Computed values

At the BEEF-vdW level, CoAu7 in #139 (remark: doubtful: it includes the strain energy of another functional's geometry) shows an E_form of 0.18 eV per atom.
At the MS0 level, Pt5FeZn4 in #123 shows a computed electronic band gap of 0.00 eV.